The initial uptake of trimethylindium after the inhibitor (dimethylamino)trimethylsilane (100 Pa; a full layer wherever it stays) on Mo(110) (clean) vs. a-SiO2 (4.1 OH nm⁻²) (p_precursor = 10 Pa) was studied in transition-state theory on rev-vdW-DF2//r²SCAN+rVV10 (no better than guessing on published processes) (remark: this method missed its lab check on sticking probabilities; first steps on ideal surfaces, not a film's selectivity; one patch of a glass that a learned potential made; the slab has a lower form; this approach missed its lab check on selectivity; uptake on Mo(110) is rough; uptake on SiO2 may be too high), where its log10 of the uptake selectivity for Mo(110) over SiO2 (ratio of rates) at 150 °C equals 7.6 and its log10 of the uptake selectivity for Mo(110) over SiO2 (ratio of rates) at 250 °C equals 6.4.